Relaxed structures from a DFT study of vanadium (V, which isn't a vacancy) on Al's site in InAl3As4 (P-43m)

They can include metastable forms and reference structures, such as a clean host or a free molecule. Learned potentials proposed many of the starting structures, and made any amorphous part.

A periodic cell (Al17As24In6V, charge -1, net moment 3 μB), relaxed in HSE06:
48
Lattice="-5.7807 -5.7807 5.7807 -5.7807 5.7807 5.7807 -5.7807 0 -11.5614" pbc="T T T"
As -7.294 -1.476 -10.041
As -7.422 1.477 -7.232
In -11.534 -5.752 -5.754
Al -8.62 -2.906 -5.8
In -5.806 0.024 -5.81
Al -8.728 2.874 -5.754
In -11.599 -0.039 -5.734
As -9.943 -4.285 -4.317
As -7.261 -1.504 -4.277
As -10.088 1.498 -4.249
V -11.569 -2.996 -2.87
Al -8.651 0.008 -2.886
Al -2.893 0.01 -2.892
Al -11.569 2.895 -2.888
As -7.272 -4.276 -1.508
As -9.987 -1.512 -1.533
As -4.275 -1.499 -1.502
As -13.047 1.494 -1.527
As -7.273 1.53 -1.518
As -10.051 4.303 -1.526
In -11.52 -0.04 -0.054
Al -8.646 -2.859 -0.008
In -5.791 0.008 -0.002
Al -8.678 2.908 -0.015
As -10.04 -4.275 1.477
As -13.04 -1.528 1.472
As -7.279 -1.493 1.527
As -10.06 1.506 1.482
As -4.29 1.504 1.511
As -7.287 4.284 1.501
Al -14.403 -0.009 2.848
Al -11.545 -2.893 2.862
Al -5.806 -2.9 2.918
Al -8.671 0.027 2.891
Al -2.947 -0.019 2.93
Al -11.55 2.888 2.885
Al -5.793 2.891 2.895
As -7.312 -4.278 4.303
As -10.062 -1.496 4.251
As -4.307 -1.539 4.305
As -7.28 1.508 4.296
As -4.297 4.276 4.278
Al -8.695 -2.858 5.793
In -11.55 0.006 5.777
Al -8.666 2.904 5.795
As -7.34 -1.516 7.31
As -10.072 1.528 7.297
Al -8.688 0.001 8.658

A periodic cell (Al17As24In6V, charge -2, net moment 4 μB), relaxed in HSE06:
48
Lattice="-5.7807 -5.7807 5.7807 -5.7807 5.7807 5.7807 -5.7807 0 -11.5614" pbc="T T T"
As -7.284 -1.474 -10.04
Al -8.691 0.013 -8.622
As -10.048 -1.534 -7.259
As -7.362 1.509 -7.253
In -11.511 -5.749 -5.751
Al -8.632 -2.947 -5.787
In -5.828 0.029 -5.81
Al -8.712 2.835 -5.77
As -9.99 -4.259 -4.298
As -7.275 -1.521 -4.273
As -10.085 1.47 -4.247
V -11.571 -2.889 -2.885
Al -5.785 -2.89 -2.882
Al -8.67 -0.028 -2.861
Al -2.893 0.005 -2.889
Al -11.564 2.877 -2.89
As -7.285 -4.275 -1.494
As -9.969 -1.534 -1.471
As -4.279 -1.498 -1.494
As -13.041 1.469 -1.533
As -7.281 1.532 -1.521
As -10.059 4.304 -1.522
Al -8.641 -2.86 0.031
In -11.518 -0.059 -0.04
In -5.801 0.013 0.003
Al -8.688 2.909 -0.018
As -10.049 -4.287 1.492
As -13.075 -1.527 1.476
As -10.071 1.521 1.495
As -4.282 1.507 1.498
As -7.288 4.286 1.493
As -7.262 -1.49 1.559
Al -11.566 -2.885 2.847
Al -14.438 0.017 2.84
Al -5.781 -2.888 2.933
Al -8.671 0.041 2.891
Al -5.783 2.896 2.884
As -10.08 -1.491 4.223
As -7.297 -4.287 4.292
As -7.274 1.523 4.287
As -4.287 4.261 4.273
Al -8.705 -2.86 5.753
In -5.817 -0.059 5.813
In -11.544 0.011 5.774
Al -8.657 2.911 5.799
As -7.371 -1.527 7.243
As -10.065 1.53 7.299
Al -8.674 -0.027 8.638

A periodic cell (Al17As24In6V, charge -4), relaxed in HSE06:
48
Lattice="-5.7807 -5.7807 5.7807 -5.7807 5.7807 5.7807 -5.7807 0 -11.5614" pbc="T T T"
As -7.3 -1.494 -10.035
Al -8.666 -0.005 -8.566
As -7.295 1.532 -7.273
As -10.09 -1.521 -7.227
Al -8.641 -2.915 -5.776
In -5.824 -0.029 -5.812
Al -8.707 2.851 -5.791
In -11.503 -5.75 -5.713
In -11.619 -0.019 -5.687
As -9.974 -4.271 -4.248
As -7.271 -1.521 -4.248
As -10.053 1.484 -4.235
V -11.563 -2.922 -2.918
Al -5.757 -2.88 -2.856
Al -14.424 0.004 -2.896
Al -2.889 0.029 -2.898
Al -11.574 2.885 -2.898
Al -8.658 -0.04 -2.839
As -7.276 -4.282 -1.501
As -10.034 -1.567 -1.545
As -4.243 -1.504 -1.481
As -13.021 1.483 -1.496
As -7.259 1.535 -1.514
As -10.052 4.271 -1.521
Al -8.642 -2.842 0.005
In -11.501 -0.101 -0.025
In -5.781 0.025 0.001
Al -8.654 2.921 0.005
As -10.04 -4.286 1.469
As -13.061 -1.555 1.48
As -7.264 -1.499 1.538
As -10.068 1.527 1.491
As -4.263 1.465 1.532
As -7.258 4.284 1.514
Al -11.524 -2.886 2.867
Al -5.794 -2.925 2.938
Al -14.416 -0.051 2.852
Al -8.679 0.047 2.875
Al -5.772 2.841 2.892
As -7.289 -4.299 4.317
As -10.046 -1.503 4.258
As -7.269 1.494 4.283
As -4.296 4.278 4.269
Al -8.694 -2.908 5.796
In -11.538 0.028 5.776
Al -8.652 2.842 5.81
As -7.338 -1.56 7.316
As -10.065 1.514 7.325

A periodic cell (Al17As24In6V, charge -4, net moment 4 μB), relaxed in HSE06 with forces of up to 0.11 eV/Å left:
48
Lattice="-5.7807 -5.7807 5.7807 -5.7807 5.7807 5.7807 -5.7807 0 -11.5614" pbc="T T T"
As -7.271 -1.474 -10.031
Al -8.691 0.014 -8.606
As -10.062 -1.545 -7.234
As -7.336 1.463 -7.23
Al -8.645 -2.975 -5.771
In -5.784 -0.003 -5.779
Al -8.716 2.797 -5.799
In -11.503 -5.712 -5.721
In -11.581 -0.004 -5.743
As -7.275 -1.522 -4.263
As -9.914 -4.318 -4.246
As -10.059 1.47 -4.222
V -11.589 -2.958 -2.952
Al -5.782 -2.868 -2.868
Al -2.889 -0.025 -2.888
Al -11.574 2.837 -2.899
Al -8.635 -0.029 -2.828
As -7.25 -4.296 -1.468
As -10.004 -1.53 -1.518
As -4.248 -1.517 -1.484
As -13.03 1.471 -1.506
As -7.245 1.534 -1.488
As -10.065 4.284 -1.533
Al -8.647 -2.82 -0.004
In -11.506 -0.075 -0.022
In -5.795 -0.05 0.006
Al -8.679 2.945 -0.013
As -10.018 -4.277 1.496
As -13.059 -1.571 1.457
As -10.061 1.525 1.501
As -4.28 1.48 1.508
As -7.281 4.265 1.523
As -7.274 -1.501 1.571
Al -11.546 -2.871 2.855
Al -14.369 -0.048 2.879
Al -8.69 0.009 2.885
Al -5.76 2.878 2.912
Al -5.783 -2.893 2.953
As -10.062 -1.517 4.241
As -7.297 -4.288 4.313
As -7.286 1.517 4.277
As -4.282 4.282 4.283
Al -8.673 -2.86 5.808
In -11.533 -0.056 5.796
Al -8.626 2.892 5.825
As -7.372 -1.449 7.264
As -10.092 1.55 7.294
Al -8.692 0.042 8.64

A periodic cell (Al17As24In6V, charge -3, net moment 5 μB), relaxed in HSE06:
48
Lattice="-5.7807 -5.7807 5.7807 -5.7807 5.7807 5.7807 -5.7807 0 -11.5614" pbc="T T T"
As -7.28 -1.478 -10.033
Al -8.712 -0.009 -8.629
As -7.4 1.481 -7.257
As -10.072 -1.543 -7.249
In -11.525 -5.755 -5.756
Al -8.628 -2.941 -5.783
In -5.822 0.039 -5.815
Al -8.712 2.837 -5.772
As -9.949 -4.312 -4.318
As -7.279 -1.5 -4.267
As -10.083 1.479 -4.25
V -11.562 -3.014 -2.896
Al -5.798 -2.887 -2.889
Al -2.893 -0.006 -2.887
Al -11.562 2.865 -2.888
Al -8.66 0.012 -2.85
As -7.283 -4.282 -1.495
As -10.018 -1.502 -1.533
As -4.278 -1.507 -1.502
As -13.046 1.482 -1.529
As -7.26 1.549 -1.504
As -10.062 4.303 -1.524
Al -8.677 -2.84 -0.021
In -11.513 -0.029 -0.04
In -5.798 -0.013 -0.001
Al -8.696 2.915 -0.016
As -10.037 -4.278 1.487
As -13.047 -1.539 1.467
As -7.291 -1.495 1.537
As -10.065 1.526 1.51
As -4.285 1.498 1.495
As -7.292 4.278 1.503
Al -14.414 -0.009 2.845
Al -11.546 -2.882 2.856
Al -5.802 -2.878 2.926
Al -8.67 0.031 2.895
Al -5.771 2.9 2.886
As -10.056 -1.497 4.248
As -7.31 -4.276 4.298
As -7.276 1.53 4.276
As -4.279 4.272 4.267
Al -8.669 -2.837 5.807
In -11.549 -0.012 5.78
In -5.826 -0.038 5.816
Al -8.65 2.923 5.799
As -7.327 -1.498 7.315
As -10.086 1.549 7.283
Al -8.689 0.011 8.631

A periodic cell (Al17As24In6V, charge -4, net moment 2 μB), relaxed in HSE06:
48
Lattice="-5.7807 -5.7807 5.7807 -5.7807 5.7807 5.7807 -5.7807 0 -11.5614" pbc="T T T"
As -7.282 -1.46 -10.036
Al -8.7 0.025 -8.633
As -10.031 -1.535 -7.259
As -7.383 1.527 -7.243
Al -8.6 -2.947 -5.801
In -5.826 0.049 -5.819
Al -8.745 2.836 -5.756
In -11.509 -5.731 -5.745
As -9.98 -4.233 -4.306
As -7.258 -1.514 -4.277
As -10.105 1.452 -4.241
V -11.572 -2.895 -2.871
Al -8.665 -0.031 -2.867
Al -2.894 0.009 -2.89
Al -11.566 2.878 -2.891
As -7.271 -4.276 -1.483
As -9.953 -1.549 -1.467
As -4.267 -1.501 -1.495
As -13.023 1.452 -1.538
As -7.291 1.53 -1.514
As -10.063 4.318 -1.529
In -11.502 -0.076 -0.038
In -5.804 0.007 -0.011
Al -8.697 2.915 -0.021
Al -8.618 -2.862 0.053
As -10.054 -4.277 1.496
As -13.092 -1.521 1.47
As -10.065 1.517 1.492
As -4.297 1.507 1.487
As -7.3 4.282 1.496
As -7.244 -1.484 1.57
Al -11.584 -2.884 2.848
Al -14.433 0.033 2.846
Al -5.765 -2.894 2.932
Al -8.671 0.042 2.891
Al -11.554 2.885 2.9
Al -5.797 2.887 2.883
As -10.096 -1.488 4.213
As -7.296 -4.283 4.288
As -7.282 1.518 4.293
As -4.302 4.267 4.275
Al -8.723 -2.865 5.733
In -5.828 -0.078 5.804
In -11.541 0.002 5.786
Al -8.651 2.914 5.803
As -7.373 -1.548 7.239
As -10.055 1.522 7.295
Al -8.671 -0.035 8.64

A periodic cell (Al17As24In6V, charge +2), relaxed in DD-RSH-CAM:
48
Lattice="-5.7807 -5.7807 5.7807 -5.7807 5.7807 5.7807 -5.7807 0 -11.5614" pbc="T T T"
As -7.261 1.579 -7.353
As -10.074 4.293 -7.263
Al -8.658 -2.834 -5.804
In -11.533 -0.008 -5.779
In -5.714 0.011 -5.79
Al -8.686 2.949 -5.755
As -7.273 -1.484 -4.3
As -10.055 1.514 -4.291
As -10.093 -4.193 -4.197
As -13.056 -1.568 -4.197
V -11.568 -2.879 -2.883
Al -8.644 0.032 -2.945
Al -2.89 -0.012 -2.892
Al -11.563 2.894 -2.892
Al -5.786 2.887 -2.867
Al -14.482 0.03 -2.836
As -10.069 -1.57 -1.581
As -7.261 -4.263 -1.52
As -4.267 -1.518 -1.513
As -13.072 1.52 -1.492
As -7.291 1.487 -1.502
As -10.05 4.256 -1.51
Al -8.644 -2.942 0.015
In -11.593 -0.006 -0.005
In -5.773 -0.017 -0.01
In -0.065 0.012 0.004
Al -8.659 2.877 0.003
As -10.057 -4.262 1.523
As -13.069 -1.491 1.525
As -7.293 -1.508 1.489
As -10.039 1.47 1.482
As -4.302 1.516 1.518
As -7.291 4.265 1.511
Al -2.907 -0.007 2.833
Al -5.781 -2.893 2.867
Al -14.438 -0.005 2.948
Al -8.671 -0.025 2.891
Al -11.535 2.886 2.86
Al -5.811 2.884 2.918
As -7.29 -4.261 4.26
As -10.051 -1.511 4.287
As -4.276 -1.496 4.26
As -7.306 1.471 4.301
Al -8.701 -2.94 5.766
In -11.568 -0.015 5.785
Al -8.685 2.876 5.782
As -10.056 1.487 7.286
As -7.293 4.26 7.288

A periodic cell (Al17As24In6V, charge +2), relaxed in DD-RSH-CAM:
48
Lattice="-5.7807 -5.7807 5.7807 -5.7807 5.7807 5.7807 -5.7807 0 -11.5614" pbc="T T T"
As -7.291 -1.504 -10.047
As -7.363 1.536 -7.319
Al -8.632 -2.873 -5.789
In -11.548 -0.035 -5.754
In -5.735 0.034 -5.823
Al -8.716 2.911 -5.767
As -7.256 -1.465 -4.303
As -10.065 1.511 -4.271
As -9.993 -4.24 -4.233
V -11.566 -2.883 -2.881
Al -8.635 0.028 -2.917
Al -2.891 -0.017 -2.891
Al -11.565 2.892 -2.892
Al -5.777 2.883 -2.879
As -7.259 -4.262 -1.52
As -9.981 -1.532 -1.541
As -4.266 -1.514 -1.511
As -13.064 1.515 -1.51
As -7.283 1.516 -1.497
As -10.05 4.271 -1.519
Al -8.636 -2.916 0.015
In -11.578 -0.032 -0.032
In -5.783 -0.022 -0.008
In -0.042 0.037 0.036
Al -8.673 2.889 -0.002
As -10.048 -4.259 1.517
As -13.057 -1.52 1.496
As -7.29 -1.498 1.505
As -10.049 1.476 1.47
As -4.303 1.518 1.519
As -7.293 4.271 1.51
Al -5.793 -2.896 2.878
Al -14.408 -0.034 2.914
Al -8.671 -0.008 2.89
Al -2.938 -0.038 2.864
Al -11.53 2.884 2.862
Al -5.816 2.882 2.917
As -7.299 -4.26 4.265
As -10.053 -1.501 4.271
As -4.287 -1.525 4.287
As -7.298 1.476 4.313
Al -8.706 -2.914 5.767
In -11.556 -0.023 5.783
Al -8.672 2.888 5.787
As -7.36 -1.53 7.324
As -10.064 1.516 7.283
Al -8.71 0.025 8.698
As -10.091 -1.47 10.08

A periodic cell (Al17As24In6V, charge +1, net moment 1 μB), relaxed in DD-RSH-CAM:
48
Lattice="-5.7807 -5.7807 5.7807 -5.7807 5.7807 5.7807 -5.7807 0 -11.5614" pbc="T T T"
As -7.354 1.54 -7.311
As -10.084 4.301 -7.255
Al -8.637 -2.863 -5.806
In -11.556 -0.031 -5.754
In -5.737 0.031 -5.815
Al -8.71 2.919 -5.752
As -7.262 -1.476 -4.308
As -10.071 1.503 -4.271
As -10.001 -4.235 -4.241
V -11.565 -2.89 -2.881
Al -8.63 0.034 -2.926
Al -2.89 -0.01 -2.891
Al -11.565 2.899 -2.891
Al -5.774 2.886 -2.891
As -7.255 -4.275 -1.513
As -9.983 -1.536 -1.548
As -4.27 -1.518 -1.514
As -13.058 1.506 -1.509
As -7.276 1.51 -1.507
As -10.044 4.27 -1.516
Al -8.626 -2.92 0.014
In -11.57 -0.03 -0.03
In -5.782 -0.014 -0.012
In -0.042 0.032 0.029
Al -8.665 2.884 -0.002
As -10.043 -4.267 1.506
As -13.061 -1.51 1.503
As -7.284 -1.503 1.508
As -1.519 -1.507 1.513
As -10.049 1.476 1.478
As -4.309 1.505 1.512
As -7.29 4.265 1.512
Al -5.792 -2.894 2.89
Al -14.417 -0.011 2.915
Al -8.673 -0.011 2.89
Al -2.93 -0.013 2.865
Al -11.545 2.888 2.861
Al -5.801 2.886 2.918
As -7.302 -4.266 4.276
As -10.059 -1.507 4.27
As -4.285 -1.514 4.28
As -7.296 1.476 4.303
Al -8.717 -2.918 5.77
In -11.559 -0.013 5.787
Al -8.679 2.883 5.785
As -7.359 -1.536 7.331
As -10.069 1.509 7.289
Al -8.714 0.032 8.706

A periodic cell (Al17As24In6V, net moment 2 μB), relaxed in DD-RSH-CAM:
48
Lattice="-5.7807 -5.7807 5.7807 -5.7807 5.7807 5.7807 -5.7807 0 -11.5614" pbc="T T T"
As -10.066 -1.519 -7.271
As -7.337 1.495 -7.275
In -11.564 -5.773 -5.769
Al -8.65 -2.894 -5.789
In -5.778 0.006 -5.796
Al -8.697 2.886 -5.767
As -10.015 -4.283 -4.279
As -7.276 -1.502 -4.279
As -10.07 1.5 -4.267
V -11.567 -2.887 -2.886
Al -8.648 0.019 -2.897
Al -2.892 -0.002 -2.891
Al -11.565 2.894 -2.89
As -7.278 -4.278 -1.505
As -10.002 -1.498 -1.504
As -4.272 -1.51 -1.506
As -13.06 1.502 -1.512
As -7.273 1.518 -1.51
As -10.049 4.276 -1.512
Al -8.647 -2.89 0.01
In -11.55 -0.011 -0.015
In -5.785 -0.006 -0.004
Al -8.671 2.89 -0.004
As -10.046 -4.278 1.495
As -13.059 -1.515 1.491
As -7.282 -1.503 1.519
As -1.514 -1.501 1.51
As -10.056 1.504 1.499
As -4.286 1.501 1.506
As -7.289 4.275 1.504
Al -11.554 -2.893 2.874
Al -5.793 -2.893 2.907
Al -14.429 -0.011 2.885
Al -8.672 0.004 2.89
Al -2.916 -0.013 2.896
Al -11.557 2.889 2.887
Al -5.789 2.889 2.892
As -7.3 -4.278 4.285
As -10.06 -1.507 4.259
As -7.29 1.505 4.282
As -4.287 4.276 4.279
Al -8.697 -2.89 5.773
In -11.556 -0.007 5.779
In -5.793 -0.012 5.791
Al -8.674 2.889 5.787
As -7.342 -1.495 7.285
As -10.074 1.518 7.291
Al -8.698 0.018 8.677

A periodic cell (Al17As24In6V, charge -1, net moment 3 μB), relaxed in DD-RSH-CAM:
48
Lattice="-5.7807 -5.7807 5.7807 -5.7807 5.7807 5.7807 -5.7807 0 -11.5614" pbc="T T T"
As -7.295 -1.476 -10.042
As -7.447 1.455 -7.204
In -11.535 -5.758 -5.762
Al -8.609 -2.904 -5.811
In -5.804 0.018 -5.803
Al -8.74 2.877 -5.743
As -9.922 -4.303 -4.343
As -7.263 -1.505 -4.273
As -10.092 1.496 -4.243
V -11.57 -3.016 -2.866
Al -8.646 0.014 -2.881
Al -2.893 0.008 -2.892
Al -11.569 2.899 -2.888
As -7.275 -4.276 -1.506
As -9.978 -1.495 -1.52
As -4.274 -1.5 -1.503
As -13.042 1.491 -1.533
As -7.268 1.535 -1.515
As -10.048 4.303 -1.527
Al -8.643 -2.854 -0.004
In -11.517 -0.031 -0.046
In -5.79 0.007 -0.002
Al -8.677 2.908 -0.014
As -10.036 -4.275 1.476
As -13.037 -1.531 1.471
As -7.277 -1.492 1.532
As -10.058 1.512 1.488
As -4.287 1.505 1.508
As -7.288 4.284 1.501
Al -14.398 -0.014 2.847
Al -11.542 -2.895 2.859
Al -5.808 -2.901 2.92
Al -8.671 0.027 2.891
Al -2.955 -0.025 2.929
Al -11.552 2.888 2.888
Al -5.791 2.891 2.892
As -10.064 -1.495 4.247
As -7.316 -4.278 4.305
As -4.31 -1.543 4.306
As -7.283 1.514 4.29
As -4.295 4.275 4.273
Al -8.698 -2.852 5.789
In -11.551 0.005 5.777
In -5.82 -0.031 5.818
Al -8.667 2.905 5.794
As -7.346 -1.5 7.296
As -10.076 1.531 7.295
Al -8.692 0.006 8.653

A periodic cell (Al17As24In6V, charge -2, net moment 4 μB), relaxed in DD-RSH-CAM:
48
Lattice="-5.7807 -5.7807 5.7807 -5.7807 5.7807 5.7807 -5.7807 0 -11.5614" pbc="T T T"
As -7.284 -1.473 -10.036
As -10.075 -1.543 -7.264
As -7.452 1.463 -7.198
In -11.539 -5.746 -5.767
Al -8.602 -2.922 -5.816
In -5.798 0.038 -5.802
Al -8.745 2.861 -5.737
As -9.916 -4.303 -4.352
As -7.26 -1.504 -4.276
As -10.09 1.485 -4.238
V -11.569 -3.033 -2.875
Al -5.783 -2.889 -2.886
Al -8.65 0.006 -2.867
Al -2.893 -0.002 -2.888
Al -11.565 2.878 -2.888
As -7.279 -4.278 -1.494
As -9.995 -1.502 -1.505
As -4.272 -1.502 -1.503
As -13.041 1.486 -1.538
As -7.274 1.534 -1.51
As -10.057 4.304 -1.529
Al -8.655 -2.85 0
In -11.524 -0.022 -0.03
In -5.796 -0.013 -0.005
Al -8.688 2.917 -0.019
As -10.039 -4.272 1.49
As -13.047 -1.533 1.479
As -7.279 -1.491 1.54
As -10.06 1.519 1.496
As -4.287 1.505 1.492
As -7.296 4.284 1.505
Al -11.554 -2.887 2.864
Al -5.795 -2.889 2.915
Al -14.402 0 2.857
Al -8.671 0.02 2.894
Al -2.951 -0.009 2.918
Al -5.785 2.896 2.886
As -10.067 -1.493 4.243
As -7.307 -4.274 4.292
As -7.284 1.522 4.288
As -4.297 4.274 4.272
Al -8.688 -2.847 5.781
In -11.55 -0.013 5.783
In -5.811 -0.025 5.8
Al -8.658 2.921 5.802
As -7.337 -1.502 7.28
As -10.069 1.53 7.29
Al -8.689 0 8.643

A periodic cell (Al17As24In6V, charge -4), relaxed in DD-RSH-CAM:
48
Lattice="-5.7807 -5.7807 5.7807 -5.7807 5.7807 5.7807 -5.7807 0 -11.5614" pbc="T T T"
As -7.294 -1.501 -10.024
Al -8.678 -0.036 -8.583
As -7.345 1.511 -7.269
As -10.069 -1.541 -7.231
Al -8.623 -2.908 -5.764
In -5.837 -0.012 -5.819
Al -8.704 2.872 -5.771
In -11.609 -0.067 -5.707
As -9.985 -4.268 -4.268
As -7.259 -1.524 -4.236
As -10.065 1.484 -4.245
V -11.554 -2.92 -2.875
Al -14.436 -0.029 -2.899
Al -8.676 -0.028 -2.86
Al -2.875 0.051 -2.882
Al -11.555 2.898 -2.882
As -7.289 -4.295 -1.506
As -9.985 -1.557 -1.509
As -4.259 -1.493 -1.491
As -13.043 1.488 -1.518
As -7.278 1.527 -1.52
As -10.04 4.277 -1.509
In -11.5 -0.059 -0.054
Al -8.626 -2.886 0.023
In -5.777 0.054 0.006
Al -8.664 2.874 0.011
In -17.268 -0.019 0.063
As -10.044 -4.292 1.481
As -13.041 -1.536 1.479
As -7.259 -1.498 1.536
As -10.069 1.51 1.512
As -4.257 1.489 1.532
As -7.276 4.291 1.497
Al -14.435 -0.034 2.829
Al -11.53 -2.916 2.87
Al -5.798 -2.91 2.93
Al -8.657 0.059 2.898
Al -11.537 2.863 2.934
Al -5.795 2.864 2.867
As -10.053 -1.506 4.25
As -7.276 -4.29 4.326
As -7.261 1.513 4.294
As -4.288 4.252 4.257
Al -8.697 -2.883 5.781
In -11.532 0.049 5.778
Al -8.667 2.877 5.794
As -7.337 -1.557 7.321
As -10.055 1.525 7.325

A periodic cell (Al17As24In6V, charge -4, net moment 4 μB), relaxed in DD-RSH-CAM:
48
Lattice="-5.7807 -5.7807 5.7807 -5.7807 5.7807 5.7807 -5.7807 0 -11.5614" pbc="T T T"
As -7.279 -1.47 -10.025
Al -8.694 0.018 -8.615
As -10.076 -1.527 -7.263
As -7.455 1.502 -7.154
Al -8.559 -2.883 -5.856
In -5.785 0.037 -5.806
In -11.543 -5.681 -5.712
In -11.594 -0.014 -5.725
Al -8.772 2.893 -5.71
As -9.826 -4.28 -4.377
As -7.242 -1.503 -4.27
As -13.085 -1.536 -4.245
As -10.076 1.477 -4.212
V -11.57 -3.173 -2.911
Al -2.89 -0.007 -2.893
Al -11.554 2.886 -2.896
Al -8.648 -0.039 -2.846
As -7.268 -4.271 -1.483
As -10.029 -1.57 -1.545
As -4.245 -1.525 -1.484
As -13 1.48 -1.541
As -7.269 1.513 -1.498
As -10.047 4.305 -1.53
Al -8.652 -2.842 0.005
In -11.516 -0.084 -0.037
In -5.778 -0.01 0.004
Al -8.68 2.909 -0.007
As -10.029 -4.267 1.503
As -13.05 -1.547 1.505
As -7.267 -1.498 1.546
As -10.063 1.496 1.49
As -4.275 1.495 1.514
As -7.281 4.258 1.521
Al -11.541 -2.897 2.892
Al -5.79 -2.918 2.92
Al -14.389 -0.006 2.873
Al -8.683 0.018 2.893
Al -11.54 2.886 2.906
Al -5.775 2.858 2.911
As -7.31 -4.276 4.29
As -10.061 -1.51 4.273
As -7.287 1.495 4.288
As -4.316 4.301 4.3
Al -8.669 -2.877 5.811
In -11.554 -0.004 5.792
Al -8.637 2.863 5.825
As -10.066 1.511 7.309
Al -8.662 0.001 8.662

A periodic cell (Al17As24In6V, charge -3, net moment 5 μB), relaxed in DD-RSH-CAM:
48
Lattice="-5.7807 -5.7807 5.7807 -5.7807 5.7807 5.7807 -5.7807 0 -11.5614" pbc="T T T"
As -7.289 -1.469 -10.032
As -10.074 -1.532 -7.266
As -7.445 1.487 -7.191
In -11.546 -5.742 -5.76
Al -8.588 -2.899 -5.833
In -5.8 0.043 -5.805
Al -8.751 2.879 -5.728
As -9.887 -4.307 -4.38
As -7.261 -1.499 -4.274
As -10.092 1.487 -4.237
V -11.562 -3.08 -2.908
Al -8.666 -0.005 -2.865
Al -2.891 0.009 -2.889
Al -11.561 2.894 -2.893
As -7.285 -4.271 -1.496
As -10.02 -1.52 -1.516
As -4.268 -1.507 -1.502
As -13.03 1.49 -1.546
As -7.277 1.525 -1.512
As -10.056 4.309 -1.526
Al -8.662 -2.854 -0.002
In -11.526 -0.026 -0.032
In -5.789 0.003 -0.002
Al -8.686 2.903 -0.017
As -10.037 -4.27 1.494
As -13.049 -1.532 1.488
As -7.28 -1.494 1.533
As -10.059 1.515 1.5
As -4.283 1.508 1.497
As -7.294 4.278 1.502
Al -11.549 -2.9 2.871
Al -5.8 -2.893 2.913
Al -14.406 -0.004 2.857
Al -8.672 0.029 2.894
Al -2.936 0.004 2.928
Al -11.56 2.883 2.897
Al -5.788 2.883 2.884
As -10.07 -1.497 4.248
As -7.308 -4.267 4.292
As -7.285 1.518 4.287
As -4.302 4.277 4.274
Al -8.688 -2.854 5.785
In -11.554 0.006 5.779
In -5.817 -0.03 5.812
Al -8.66 2.903 5.804
As -7.336 -1.51 7.295
As -10.074 1.528 7.297
Al -8.685 0.003 8.649

A periodic cell (Al17As24In6V, charge -4, net moment 2 μB), relaxed in DD-RSH-CAM:
48
Lattice="-5.7807 -5.7807 5.7807 -5.7807 5.7807 5.7807 -5.7807 0 -11.5614" pbc="T T T"
As -7.281 -1.469 -10.029
As -10.06 -1.547 -7.266
As -7.482 1.479 -7.186
In -11.539 -5.73 -5.753
Al -8.573 -2.917 -5.824
In -5.791 0.061 -5.823
Al -8.775 2.869 -5.723
As -9.906 -4.272 -4.357
As -7.244 -1.496 -4.277
As -10.102 1.475 -4.231
V -11.574 -3.055 -2.858
Al -8.651 0.002 -2.871
Al -2.895 0.004 -2.887
Al -11.565 2.873 -2.887
As -7.276 -4.278 -1.492
As -9.985 -1.517 -1.506
As -4.259 -1.505 -1.502
As -13.032 1.474 -1.543
As -7.282 1.534 -1.512
As -10.057 4.306 -1.538
Al -8.646 -2.856 0.01
In -11.513 -0.031 -0.031
In -5.799 -0.017 -0.014
Al -8.697 2.912 -0.025
As -10.044 -4.264 1.497
As -13.061 -1.528 1.478
As -7.271 -1.492 1.548
As -10.057 1.517 1.499
As -4.293 1.507 1.49
As -7.311 4.281 1.504
Al -11.566 -2.884 2.865
Al -5.784 -2.89 2.913
Al -14.409 0.015 2.856
Al -8.669 0.023 2.894
Al -2.953 -0.004 2.911
Al -11.555 2.888 2.898
Al -5.797 2.894 2.881
As -10.072 -1.494 4.234
As -7.303 -4.269 4.288
As -7.287 1.52 4.289
As -4.307 4.279 4.269
Al -8.695 -2.852 5.772
In -11.546 -0.019 5.79
In -5.814 -0.039 5.794
Al -8.65 2.919 5.806
As -7.334 -1.522 7.28
As -10.061 1.527 7.291
Al -8.682 -0.009 8.641
